Calculations on Au₃OsLu₄ (Im-3m) (spin-paired calculation) with r2SCAN yield a shear modulus of 40 GPa and a Young's modulus of 109 GPa.
Calculations on B2 YRh (Pm-3m) with r2SCAN yield a shear modulus of 36.3 GPa and a Young's modulus of 99 GPa.
Calculations on NbBaNa₃O₅ (C2/m) with r2SCAN+rVV10 yield a shear modulus of 30 GPa and a Young's modulus of 78 GPa.
With r2SCAN, we obtain for Zn₄Cu₂PtIr (P4/mmm) a shear modulus of 58 GPa and a Young's modulus of 157 GPa.
Calculations on V2CN (P4/mmm) with r2SCAN yield a shear modulus of 190 GPa and a Young's modulus of 469 GPa.
With r2SCAN, we obtain for CsMnAu4Ga3 (P1) a shear modulus of 17 GPa and a Young's modulus of 46 GPa.
Calculations on ZrOs₂Si (Fm-3m) (spin-paired calculation) with r2SCAN yield a shear modulus of 110 GPa and a Young's modulus of 288 GPa.
With r2SCAN, we obtain for rutile OsO₂ a shear modulus of 108.7 GPa and a Young's modulus of 292 GPa.